First-principles data

[HLE17] C10H14O4Pt (P-1, triclinic): calculated direct band gap = 2.847 eV
[HSE06] LiNbO3-type O3TiZn, [0001], [1-100] shear strain component = +2.25%: calculated direct band gap = 4.604 eV, strain energy Es = 1.179 meV/atom, shear stress σs = 1.538 GPa; vs experiment: unstrained O3TiZn (R-3): band gap = 3.1 eV
[B3LYP] GeMg2O4 (I-42d, tetragonal), constrained to the Mg2SiO4 lattice: calculated direct band gap = 5.933 eV; vs experiment: GeMg2O4 (spinel, Fd-3m): optical gap = 5.1 eV (film, spectroscopic ellipsometry)
[rev-vdW-DF2] Ga4SSe3 (P63mc, hexagonal), at p = 1.5 GPa: calculated direct band gap = 0.831 eV
[HSE06+D3(BJ)] S3Se3Sn2Ti (R3, rhombohedral): calculated direct band gap = 1.239 eV
[HSE06] ReSTe (F-43m, cubic), biaxially strained by +2% in the (111) plane: calculated direct band gap = 0.866 eV
[r2SCAN] chalcopyrite As2GeZn (I-42d, tetragonal), uniaxially strained by +1.6% along [100]: calculated direct band gap = 0.512 eV; vs experiment: unstrained As2GeZn (chalcopyrite, I-42d): band gap = 1.15 eV (at Γ)
[PBE0] CaSe3TeZn3 (R3m, rhombohedral): calculated direct band gap = 2.406 eV
[B1WC] CaO5Pb4 (I4/m, tetragonal): calculated direct band gap = 1.403 eV
[LDA] Ga2GeMgN4 (Pmm2, orthorhombic): calculated direct band gap = 1.076 eV
[B3LYP] AgF6Rb2Y (Fm-3m, cubic): calculated direct band gap = 5.315 eV, median photon energy hν for optical transitions = 16.24 eV
[HSE06] La2Sn2O7 (Fd-3m), +1.5% uniaxial strain along [110]: calculated direct band gap = 4.373 eV, strain energy Es = 2.050 meV/atom, σ_uniaxial (tensile > 0) = 3.277 GPa; vs experiment: unstrained La2Sn2O7 (pyrochlore, Fd-3m): band gap = 4.3 eV
[evGW@r2SCAN] SiBiSe3 (R-3): calculated direct band gap = 1.750 eV
[r2SCAN0] CsSbN2 (Fd-3m): calculated direct band gap = 2.388 eV, median photon energy hν for optical transitions = 8.866 eV
[r2SCAN] Al3As6Ga4N (R3m, rhombohedral) (remark: doubtful: the gap is so narrow that the bands may be crossed or inverted): calculated direct band gap = 0.104 eV
[HSE06] HgSe3Te3Zn5 (P3m1, trigonal): calculated direct band gap = 1.216 eV, median photon energy hν for optical transitions = 5.441 eV
[evGW0@r2SCAN] Ca2Ga2O5 (Ima2, orthorhombic), (001)-plane biaxial strain: +2%, cell clamped out of plane: calculated direct band gap = 4.054 eV
[mTASK] Ba2YAgO4 (P4/mmm), at 5 GPa: calculated direct band gap = 3.815 eV
[HSE06+D3(BJ)] C2H4N2S2 (P21/c, monoclinic): calculated direct band gap = 3.227 eV, harmonic mean of the directional hole effective masses = 1.817 mₑ
[sX-LDA] Sr3GeO (Pnma), +1.5% biaxial strain in the (001) plane, other dimensions held: calculated direct band gap = 0.489 eV
[GW (G0W0@r2SCAN)] C3H6MoN2O6 (P21/m), at 4.5 GPa: calculated direct band gap = 4.957 eV
[HSE06+D3(BJ)] C6N6O3 (P21/c, monoclinic), at p = 6 GPa: calculated direct band gap = 4.888 eV
[evGW0@PBEsol] La2MgTe4 (R-3m, rhombohedral): calculated direct band gap = 2.700 eV
[DD-r2SCANH] AlH6Lu (R-3m, rhombohedral), at p = 2 GPa: calculated direct band gap = 4.071 eV